{"compound": "Ba8EuB6N12", "space_group": "Pm-3m", "method": "r²SCAN", "volume [Å³ per atom]": 19}
{"compound": "BaAu2Ge2", "space_group": "I4/mmm", "method": "r²SCAN", "volume [Å³ per atom]": 23}
{"compound": "Au2 Ge1 Te3", "space_group": "Cmc2₁", "method": "r2SCAN+rVV10", "volume [Å³ per atom]": 30}
{"compound": "Ca3Cu2Au4", "space_group": "C2/m", "method": "r²SCAN", "volume [Å³ per atom]": 21}